Computed values

wurtzite aluminum nitride, V_N-Sc_Al complex, charge -2, spin 1/2, about C1 symmetry, nucleus: Al with 3 N at 1.95 to 1.97 Å, 2.81 Å from the atom with the most spin by DD-PBE0 on HSE06 geometries → ²⁷Al quadrupolar coupling constant -8.33 MHz, net spin within the atom's Voronoi cell 0.125 electrons